compound, theory, shortest distance across [Å], interface dipole [eV]
"cubic silicon(100) with a rock-salt lithium hydride (100) overlayer, coincidence cell 3", r2SCAN+rVV10, 1.70, -2.57
Fm-3m TiN(100) on F-43m BeS(100), r2SCAN+rVV10, 1.63, -1.48
trigonal gallium phosphate (10-10) with an orthorhombic Pd3B(010) overlayer, r2SCAN+rVV10, 2.20, -3.35
tetragonal AgLaOS(102) with a rhombohedral nickel subsulfide (10-11) overlayer, r2SCAN+rVV10, 1.95, 0.649